DFT results

With r2SCAN, we obtain for C on O's site in β-Ga2O3 (space group C2/m) (on the O site with 3 Ga neighbours at a mean 1.87 Å, net spin 0 μB at charge 0 and 1 μB at charge -1) (remark: such energies were too low in their lab check) a vertical photoionization energy (electron release from charge -1) of 1.84 eV.
Calculations on an isolated pair of neutral Ni and Ta atoms (lowest electronic state found, relative to the separate atoms) with scalar-relativistic ωB97M-V (remark: not checked against measurements; lacks spin-orbit coupling, which matters here) yield an interaction energy (1.6 Å apart) of 4.256 eV, an interaction energy (1.8 Å apart) of 0.305 eV and an interaction energy (2 Å apart) of -1.000 eV.
Calculations on the reaction Si-N + H2O → Si-OH + H-N of one molecule with one Si-N bond in amorphous Si52N56H16 (a model of Si-rich SiN:H at 13 at.% H concentration) (at one 1.75 Å bond picked for a low transition state, with the attacked Si bonded to 3 N and 1 Si, and the leaving N to 1 H and 2 Si at angles of 109° and 123° to the bond) with r²SCAN on r²SCAN+rVV10 geometries (remark: the same calculation in r2SCAN+rVV10 missed its lab check on reaction energies; the glass is a bond-switching model; the attacked bond doesn't fully break) yield a reaction energy (from the free gas and the empty glass, negative if favourable) of -0.91 eV.
With LDA on r²SCAN+rVV10 geometries, we obtain for a shorted capacitor of tetragonal (P4mm) KNbO3 (001) between Al(001) electrodes (16 cation planes thick, ending in NbO2 below and KO above, fcc Al strained to fit the film, abrupt single-domain model, at the bottom electrode) (remark: the same calculation in r2SCAN+rVV10 missed its lab check; an electrode reconstructed; sensitive to the k-mesh; carriers spilled into the film in r2SCAN+rVV10, so barriers and fields reflect a pinned band edge, not the interface; includes any change in the interface's bonding) a change in the electron barrier on polarization switching (pointing away from the electrode minus toward it) of -0.01 eV.
With HISS + one-dimensional multiphonon theory with HSE06 coupling, we obtain for substitutional Mg (Mg_{Si}) in silicon (total magnetic moment 2 μB for q = 0 and 1 μB for q = -1) (remark: the spin is unsure; the carrier changes its orbital on the way; from an extrapolated curve; other routes probably dominate; such values missed their lab check badly, and real capture can be far faster) a direct multiphonon capture cross-section at 300 K (hole capture at charge -1) of 1.2e-18 cm².
With r²SCAN molecular dynamics, we obtain for the recoil ejection of F from the surface of fluorinated MgO(111), with 13.1 bridging F per nm² (outward normal impulse on an outermost fluorine atom bound to the surface via 3 magnesium neighbors, recoil energy 9.176 eV, one trajectory in a 0.91 nm² simulation cell at 0 K) (remark: the fragment may still share charge with the slab where its flight was stopped) a magnetic moment within the F's atomic spheres (at 5.68 fs) of 0.00 μB, a magnetic moment within the F's atomic spheres (at 11.91 fs) of 0.00 μB, a magnetic moment within the F's atomic spheres (at 17.83 fs) of 0.00 μB, a magnetic moment within the F's atomic spheres (at 26.1 fs) of 0.00 μB, a magnetic moment within the F's atomic spheres (at 35.95 fs) of 0.00 μB and a magnetic moment within the F's atomic spheres (at 45.47 fs) of 0.32 μB.
With HSE06, we obtain for a Pd substitutional on Hf (Pd_{Hf}) in monoclinic hafnia (global-minimum configuration found for each charge state) (remark: the supercell may bias an open shell's anisotropy; not checked against measurements) a slope of the formation energy with tensile biaxial strain in the (001) plane (charge -1, Fermi level at the valence band top) of -48 meV/% and a slope of the formation energy with tensile strain under uniaxial stress along [100] (charge -1, Fermi level at the valence band top) of -66 meV/%.
With HSE06 on r²SCAN geometries, we obtain for an In atom (bonded to 5 O; to 6 O without the defect; 2.52 Å from the defect) at an O vacancy (charge 0; the missing O was bonded to 2 In and 2 Zn; nearest metals Zn at 1.7 Å, In at 2.0 Å, Zn at 2.3 Å, In at 2.5 Å and In at 3.2 Å) in amorphous In-Ga-Zn oxide (In:Ga:Zn = 3:1:2) (remark: such values missed their lab check, which had only other elements; a learned potential made the glass; it may ionize in a larger cell; the sign means little, as η is near 1) a quadrupole coupling C_Q of ¹¹⁵In of 200 MHz.